At the optB88-vdW//r²SCAN+rVV10 level, the reaction O-[C6H15Si]* + Ru(EtCp)2 → O-Ru(EtCp)* + [C6H15Si]EtCp (Ru(EtCp)2 = bis(ethylcyclopentadienyl)ruthenium) at a full inhibitor layer of butyl(dimethylamino)dimethylsilane (bound by SiMe2(nBu)(NMe2) + H* → SiC6H15* + C2H7N; 2.1 per nm²), less one molecule per cell, on amorphous SiO₂ with 4.1 OH/nm² (1.45 nm² cell) (remark: not checked against measurements; a higher saddle may lie on the way; from a constrained structure, not a true saddle; one patch of a glass that a learned potential made; the slab has a lower form) shows an apparent activation energy relative to the separated reactants of 2.69 eV and a barrier height measured from the adsorbed state of 4.08 eV. At the optB88-vdW//r²SCAN+rVV10 level, the reaction [C5H6O2]H* + Hf(MeCp)2Me(OMe) → [C5H6O2]Hf(MeCp)2(OMe)* + CH4 (Hf(MeCp)2Me(OMe) = methoxo(methyl)bis(methylcyclopentadienyl)hafnium) at a full inhibitor layer of acetylacetone (enol) (bound by Hacac → C5H7O2* + ½ H2; 2.5 per nm²) on bare Ru(0001) surface (1.57 nm² cell) (remark: not checked against measurements) shows an apparent activation energy relative to the separated reactants of 0.14 eV, a barrier height measured from the adsorbed state of 1.34 eV, a reaction energy with the products still adsorbed, referenced to the separated reactants of -1.91 eV and a ΔEr for non-interacting reactants going to non-interacting products of -1.54 eV. At the optB88-vdW//r²SCAN+rVV10 level, the reaction [C5H14NSi]* + Hf(NEtMe)4 → NEtMe* + [C5H14NSi]Hf(NEtMe)3* (Hf(NEtMe)4 = tetrakis(ethylmethylamido)hafnium) at a full inhibitor layer of (dimethylamino)trimethylsilane (bound by SiMe3(NMe2) → SiC5H14N* + ½ H2; 2.0 per nm²) on bare W(110) surface (1.48 nm² cell) (remark: not checked against measurements; from a constrained structure, not a true saddle) shows an apparent activation energy relative to the separated reactants of 1.55 eV.